DFT results

Within hybrid DFT (HSE06), Mg₂BeHgZn₂Te₆ in C2, #5 is found to have a theoretical band gap of 2.09 eV.

ZnP in P-1, #2 was studied in hybrid DFT (HSE06) (remark: doubtful: it includes the strain energy of another functional's geometry), where its formation energy equals -0.19 eV/atom.

Within DFT (r2SCAN), SrSi₄O₉ in C2, #5 is found to have a static dielectric constant of 8.9.

Ba₂ZnCd in Fm-3m, #225 was studied in hybrid DFT (HSE06), where its density of states within about 0.2 eV of the Fermi level equals 0.649 states/eV per atom and its mean Fermi velocity equals 5.561 10⁵ m/s.

Zr₂Co₂Cu in Immm, #71 was studied in DFT (r2SCAN) (remark: without LO-TO splitting), where its highest zone-center phonon equals 263 cm-1.

Within r²SCAN+D3(BJ), SrAl₂S₄ in I422, #97 (biaxially strained by +1.6% in the (110) plane, cell otherwise fixed) (remark: without LO-TO splitting) is found to have a highest zone-center phonon of 509 cm-1.

Within GFN1-xTB (tight binding), Pb4HgSe3Te2 in R3m is found to have a bulk modulus of 89 GPa.

La₂S₃ in R-3c, #167 was studied in DFT (r2SCAN), where its lowest optical phonon at the zone centre (negative if imaginary) equals 71.43 cm⁻¹, its mean lattice thermal conductivity at 300 K equals 3.479 W/(m K), its lattice thermal conductivity across the c axis at 300 K equals 3.545 W/(m K), its lattice thermal conductivity along the c axis at 300 K equals 3.347 W/(m K) and its mean lattice thermal conductivity at 300 K with a single isotope of each element equals 3.482 W/(m K). Experiment gives La2S3 (phase not stated) a thermal conductivity of 2.3 W/(m K) (293 K). Experiment gives La2S3 (γ, Th3P4-defect structure, I-43d) a thermal conductivity of 2.3 W/(m K).

Within PBEsol+D3, SrBi2O6 in P-31m is found to have a theoretical smallest direct gap of 1.554 eV.

Within hybrid DFT (HSE06), WMoSiGe₃ in Cm, #8 (-1% [100] uniaxial strain) is found to have a density of states within about 0.2 eV of the Fermi level of 0.066 states/eV per atom, an energy relative to the unstrained cell of 2.000 meV/atom and a uniaxial stress, positive in tension of -4.439 GPa.

Within PET-OMat-S (machine-learned potential), Ag10InSn in C2/m is found to have a volume of 18.7 Å³/atom.

Within TASK, CdAs₂ in I4₁22, #98 (+1.6% [001] uniaxial strain) is found to have a theoretical smallest direct gap of 1.649 eV.

Within DFT (LDA), YNiHgSn2 in I-4m2 is found to have a formation energy of -0.18 eV/atom.

DyCuP2 in I-4m2 was studied in DFT-PBEsol, where its volume equals 17.0 Å³/atom.

Within DFT (LDA), FeNiCu₂ in P4mm, #99 is found to have a magnetic moment of 0.71 μB/atom.

Ag₄Sn₂Se₃STe₂ in P1, #1 was studied in DFT-PBEsol, where its shear modulus (Hill average) equals 12.77 GPa, its Young's modulus (Hill average) equals 35.30 GPa, its highest zone-centre vibration of the computed cell equals 324.6 cm⁻¹, its energy of mixing from Ag2SnSe2Te and Ag2SnS2Te in the Cmc21 structure equals -0.307 meV/atom, its Poisson's ratio (Hill average) equals 0.382 and its longitudinal speed of sound in a polycrystal equals 3.365 km/s.